| compound | case | functional | remark | result |
|---|---|---|---|---|
| low-density a-InGaZnO₄ (ρ = 5.53 g/cm³) | Ga atom (with a share of the trapped electrons; neighbours O at 1.89, 1.91 and 1.94 Å; nearest metal Zn at 2.55 Å; 1.39 Å from the defect) at an O vacancy (charge 0; the missing O was bonded to 2 In, 1 Ga and 1 Zn; nearest metals Ga at 1.4 Å, Zn at 1.6 Å, In at 2.5 Å, In at 2.9 Å and Ga at 3.1 Å) | r2SCAN | a learned potential made the glass | gain of s electrons in the atom's sphere (relative to the same atom without the defect) 0.10 |
| amorphous SiO₂ slab bearing 4.1 surface Si-CH₃ groups per nm² | reaction Hf(MeCp)2Me(OMe) → Hf(MeCp)2(OMe)* + Me* (opening one of the surface's Si-O bonds; Hf(MeCp)2Me(OMe) = methoxo(methyl)bis(methylcyclopentadienyl)hafnium), 1.45 nm² cell | r2SCAN+rVV10 | not checked against measurements; may include the release of crowding strain; one patch of a glass that a learned potential made; the slab may have a lower form | reaction energy (from the separated reactants to the adsorbed products, with the surface annealed) -0.95 eV |